Calculated properties

Calculations on MnPd₈ (#139) (FM spin arrangement) with DFT (r2SCAN) yield a density of states within about 0.4 eV of the Fermi level of 0.980 states/eV per atom, a spin polarisation near the Fermi level of -14.79 % and a largest spin moment on one atom of 4.264 μB.
With DFT (PBEsol), we obtain for LuNi₆Se₈ (#225) (lattice parameters set to LuCu₆Se₈ values) a density of states within about 0.4 eV of the Fermi level of 1.095 states/eV per atom.